Calculations on Nb<sub>2</sub>GaAl<sub>3</sub> (space group R-3m) with HSE06 (remark: doubtful) yield a DOS within ~0.2 eV of E<sub>F</sub> of 0.489 states/eV per atom.
Calculations on LiYTi<sub>2</sub>O<sub>6</sub> (space group R3) with r2SCAN yield a heat of formation of -3.36 eV per atom.
With HSE06, we obtain for Al<sub>3</sub>B<sub>2</sub>Sb<sub>5</sub> (space group I-4m2) a computed energy gap of 0.74 eV.
With PET-OMat-S (machine-learned potential), we obtain for LuNiZn4 (space group F-43m) a bulk elastic modulus of 94 GPa.
Calculations on FeSn<sub>2</sub> (space group Fddd) (no spin) with AM05 (remark: doubtful: it includes the strain energy of another functional's geometry) yield a ΔE relative to the FM-initialized calculation of 50.73 meV per Fe atom.
As measured, Cr2GaN (P63/mmc) has a = 2.87, c = 12.7 Å and a density of 6.82 g/cm³ (theoretical density from lattice parameters). With r2SCAN, we obtain for MAX-phase Cr<sub>2</sub>GaN an a of 2.914 angstrom, a lattice parameter c of 12.74 angstrom, a density of 6.657 g/cm³, a nearest-neighbor distance averaged over all atoms of 2.182 angstrom and a shortest interatomic distance involving Ga of 2.661 angstrom.
Calculations on NiAuCu<sub>2</sub>In<sub>8</sub> (space group I4/mmm) with PET-OMat-S (machine-learned potential) yield a Hill shear modulus of 25.13 GPa, a Young's modulus (Voigt–Reuss–Hill average) of 66.01 GPa, an elastic constant C<sub>11</sub> of 89.38 GPa, an elastic constant C<sub>12</sub> of 44.60 GPa, an elastic constant C<sub>13</sub> of 42.27 GPa and an elastic constant C<sub>33</sub> of 92.79 GPa.
With PET-MAD-S 1.6 (machine-learned potential), we obtain for YSc4BN6 (space group P2/m) a heat of formation of -1.42 eV per atom.
With MACE-MPA-0 (machine-learned potential), we obtain for Zr<sub>2</sub>FeIr (space group P4/mmm) a bulk elastic modulus of 148 GPa.
With r2SCAN, we obtain for VCoGe (space group P4/nmm) a cell volume per atom of 14.3 Å3/atom.
Calculations on Ga<sub>2</sub>AlB<sub>2</sub>P<sub>5</sub> (space group R3m) (-1% uniaxial strain along [0001]) with PBEsol yield a harmonic mean of the directional hole effective masses of 0.308 mₑ, a strain energy per atom of 1.231 meV atom⁻¹ and a uniaxial stress (tension positive) of -2.329 GPa.
Calculations on In<sub>3</sub>GaN<sub>3</sub>Sb (space group Amm2) with r2SCAN yield a Θ<sub>D</sub> (elastic) of 292.5 K.
With HSE06, we obtain for BeHg3S4 (space group P-43m) (-1.2% biaxial strain in the (001) plane) a cell volume per atom of 22.3 Å3/atom.
With MACE-MPA-0 (machine-learned potential), we obtain for Cs<sub>2</sub>Rb<sub>2</sub>KCuBi<sub>2</sub> (space group R-3m) a heat of formation of -0.27 eV per atom.
Calculations on Ni<sub>5</sub>SnP (space group P4/mmm) with PBEsol yield an elastic constant C<sub>33</sub> of 287.2 GPa, an elastic constant C<sub>44</sub> of 70.44 GPa, a ν<sub>VRH</sub> of 0.345, a longitudinal wave speed c<sub>L</sub> in a polycrystal of 5.766 km/s, a S-wave velocity of the polycrystalline material of 2.804 km/s and a Θ<sub>D</sub> (elastic) of 409.5 K.
Calculations on Hf<sub>4</sub>Pt<sub>3</sub>Au (space group Pm) with HISS yield a cell volume per atom of 18.9 Å3/atom.